Calculated properties

formula & symmetry & theory & remark & highest Γ-point phonon frequency [cm^-1] \\
\hline
wurtz-stannite Ag$_{2}$ZnSiS$_{4}$ & - & r2SCAN meta-GGA & without LO-TO splitting & 527 \\
Mn$_{2}$BaSb$_{2}$ & I4/mmm, tetragonal & MACE-MPA-0 (machine-learned potential) & not the ground state; without LO-TO splitting & 165 \\